r2SCAN on r2SCAN+rVV10 geometries run on (2×1)-reconstructed Si0.5Ge0.5(100) with each dimer atom capped by a single H, C atom (in C5H13AlO; bonded to 3 H and Al; one of 2 alike) of reacted AlMe2(OiPr) (inserted into a surface Ge-Si bond), coverage 0.82 per nm² (remark: one random arrangement of the alloy; other products may be lower) finished: Bader charge on C in the ground state = -0.70 e, Bader charge on C in the core-hole state, including the charge of the hole = -1.34 e, increase in the adsorbate's Bader electron population with the core hole (an overestimate of the charge transfer) = 0.17
RPBE ΔSCF on r2SCAN+rVV10 geometries run on adsorbate-free Ir(111), surface Ir atom (bonded to 9 Ir, and to Si of the adsorbate; 0.1 Å above the adsorbate-free surface's top heavy atom) beside reacted SiMeCl3 (split into CH3Cl2Si (on Ir) and Cl (on Ir)), coverage 0.98 per nm² (remark: its lab check passed, but had no case like this; other products may be lower) finished: BE(Ir 4f7/2) relative to the Fermi edge with single-line experimental calibration = 60.53 eV, Ir 4f7/2 core-level shift with respect to the substrate line = -0.28 eV
r2SCAN+rVV10 run on β-Si3N4(0001) with 6.0 OH and 6.0 NH per nm², carrying the product of O-H* + Ru(EtCp)2 → O-Ru(EtCp)* + EtCpH, H2 adsorbed, 1.50 nm² cell (remark: includes a rearrangement of the surface; the slab has a lower form) finished: Δμ per cell on adsorption (positive for positive end outward) = 0.52 e Å, adsorption-energy ZPE correction = 0.14 eV, harmonic adsorption entropy at 250 °C and 1 bar = -117 J/(mol K)
HISS run on N on O's site with added H near the interface of amorphous HfO2 on amorphous In3GaZn2O8, 6.4 Å into the amorphous In3GaZn2O8 from interface 1 (remark: one site in one model; a metastable level in HSE06; the glass itself may hold the carrier; the passivant doesn't stay bonded at the defect; includes a wider rearrangement of the stack; the same calculation in HSE06 missed its lab check) finished: (+3/+2) charge transition level above the VBM of amorphous In3GaZn2O8 = 2.53 eV, (+2/+1) charge transition level above the VBM of amorphous In3GaZn2O8 = 2.39 eV